Simulation summary

A neutral Ge-on-Se antisite (site 3 of 5) in Ge8SSe7 in Cm (32-atom cell) was studied in rVV10, where its calculated widest band gap in the vicinity of the Fermi level equals 0.220 eV and its calculated ε(lowest unoccupied) − ε(highest occupied) equals 0.220 eV.
Within DFT (r2SCAN), a Co substitutional on Nb (Co_Nb) in LiNbO2 in P63/mmc (1 of 8 replaced) is found to have a total spin magnetic moment of the cell of 4 μ_B and a largest local magnetic moment (spin contribution) of 2.457 μ_B.
Within DFT (LDA), the HfTa2NbN4(11-20) surface in P3m1 (slab thickness = 4.5 Å) (remark: doubtful: it includes the strain energy of another functional's geometry) is found to have a surface energy per unit area of 3.1 J m⁻².
Within DFT (LDA), the VNiGe(010) surface in P21/m (slab thickness = 12.1 Å) is found to have a density of states N(E) averaged over approximately EF ± 0.2 eV of 0.795 states/eV per atom.
Within DFT (LDA), Hf6CrSnPb in P-6 (remark: doubtful: it includes the strain energy of another functional's geometry) is found to have a formation enthalpy of -0.2 eV per atom.
Within hybrid DFT (HSE06), the LaSbO4(001) surface in I41/a (slab thickness = 5.8 Å) is found to have a surface energy per unit area of 0.8 J m⁻².
Within DFT (r2SCAN), the Y5PdCu4(110) surface in P4/mmm (slab thickness = 7.3 Å) is found to have a density of states N(E) averaged over approximately EF ± 0.2 eV of 0.805 states/eV per atom.
Within optPBE-vdW, a Ge substitutional on As (Ge_As) (site 3 of 3) in In4GaAs3Sb2 in R3m (1 of 12 replaced) is found to have a calculated ε(lowest unoccupied) − ε(highest occupied) of 0.000 eV.
Within hybrid DFT (HSE06), a neutral I vacancy in a sheet of CdI2 (36-atom cell) is found to have a vacuum work function of 3.7 eV.
A neutral S-on-Se antisite defect (S_Se) (next to 3 Hg and 1 Zn) in HgZnSSe in Pm (periodic cell with 32 atoms) was studied in vdW-DF-C09, where its calculated widest band gap in the vicinity of the Fermi level equals 0.298 eV and its calculated ε(lowest unoccupied) − ε(highest occupied) equals 0.298 eV.
A neutral Sb-on-Pd antisite defect (Sb_Pd) in Pd2Sn4Sb in R-3m (28-atom supercell, elemental reference states) was studied in DFT (PBEsol), where its energy of formation equals 1.9 eV.
Within DFT (PBEsol), the RbNbCl6(11-20) surface in R-3m (slab thickness = 4.8 Å) is found to have a CBM depth below vacuum of 5.0 eV.
Within DFT (PBEsol), the (10-10) surface of Mn2Ge in P-62m (5.6 Å film) is found to have a surface energy per unit area of 2.0 J m⁻².
A neutral Ru vacancy defect (Vac_Ru) (site 2 of 3) in Sc4Ru3Pd in P4/mmm (periodic cell with 32 atoms) was studied in DFT (PBEsol), where its density of states N(E) averaged over approximately EF ± 0.4 eV equals 0.497 states/eV per atom.
Hf3Cr2N5 in I4/mmm was studied in hybrid DFT (HSE06), where its calculated band gap equals 0.0 eV.
Within DFT (PBEsol), Rh4Bi3PS4 in R3 is found to have a strong-absorption onset (α = 10 μm⁻¹) of 0.973 eV, a R(589 nm) of 50.72 %, a RI at 589 nm of 4.127, an imaginary part of the refractive index at 589 nm of 2.686, a RI at 193 nm of 1.563 and an imaginary part of the refractive index at 193 nm of 1.749.
Within SevenNet-l3i5 (machine-learned potential), Yb2PdIr3 in R-3m is found to have an incompressibility of 165 GPa.
P substituting for Se (site 3 of 7) in Ga5Al3Se7S in P3m1 (3.57% P) was studied in EV93, where its total spin magnetic moment of the cell equals 1.006 μ_B and its largest local magnetic moment (spin contribution) equals 0.208 μ_B.
Within hybrid DFT (HSE06), a neutral Na-on-Al antisite defect (Na_Al) in NaAlPb2O6 in R3 (periodic cell with 40 atoms) is found to have a calculated ε(lowest unoccupied) − ε(highest occupied) of 1.623 eV, a total spin magnetic moment of the cell of 2 μ_B and a largest local magnetic moment (spin contribution) of 0.545 μ_B.
Cs2CoSe2F in P-3m1 was studied in DFT (r2SCAN) (remark: doubtful: a label or description may not fit the structure that was computed), where its effective mass of electrons equals 0.78 m_e.
Cd2Ge2PSb3 in C2 was studied in DFT (r2SCAN), where its formation enthalpy equals 0.0 eV per atom.
A P substitutional on Te (P_Te) (site 4 of 5) in Pt5S2Se3Te5 in P3m1 (1 of 15 replaced) was studied in r²SCAN+D3(BJ)-ATM, where its ΔE_sub equals 0.3 eV.
Within GAM, a Ga substitutional on Zn (Ga_Zn) in YSc2Pd4Zn in R-3m (1 of 4 replaced) is found to have a density of states N(E) averaged over approximately EF ± 0.4 eV of 0.727 states/eV per atom.
the Ca2Zn3Al(10-10) surface in P63/mmc (slab thickness = 4.8 Å) was studied in PET-OMat-S (machine-learned potential), where its surface energy per unit area equals 0.6 J m⁻².
Within PET-OMat-S (machine-learned potential), YScIr6B in F-43m is found to have a GH of 121.7 GPa, a Young's modulus (Voigt–Reuss–Hill average) of 311.0 GPa, a highest Gamma-point phonon wavenumber of the calculated cell of 638.0 cm⁻¹, an E_mix (ref. Sc2Ir6B and Y2Ir6B, both Fm-3m) of 12.30 meV per atom, a polycrystalline Poisson's ratio ν (Hill average) of 0.278 and a polycrystalline longitudinal sound velocity of 4.993 km/s.
Within DFT (PBEsol), the Na(111) surface in Im-3m (slab thickness = 4.8 Å) is found to have a calculated band gap of 0.0 eV. Experiment gives bulk Na (bcc, Im-3m) a band gap of 0 eV (a metal, no gap).
Within r²SCAN+D3(BJ), CaY2O2 in I4/mmm is found to have a mean atomic volume of 26 Å^3/atom.
Within r²SCAN+rVV10, Ca2PbSnO6 in P21/c is found to have a mean atomic volume of 13 Å^3/atom.
The (010) surface of Fr2Zn2Te3 in C2/m (11.2 Å film) was studied in DFT (r2SCAN) (remark: doubtful: the cell's symmetry or starting geometry may have kept it from a lower structure), where its calculated band gap equals 1.9 eV.
A neutral Mo-on-Te antisite defect (Mo_Te) (site 2 of 6) in WMo3S2Te6 in Cm (24-atom supercell, elemental reference states) was studied in hybrid DFT (HSE06) (remark: doubtful: it includes the strain energy of another functional's geometry), where its energy of formation equals 4.7 eV.
Within DFT (PBEsol), Ba2SrCaTe4 in P2/m is found to have a formation enthalpy of -1.7 eV per atom.
An isolated sheet of SnHfSe3 in P21/m (1-layer) was studied in optB88-vdW, where its ionization energy equals 5.4 eV.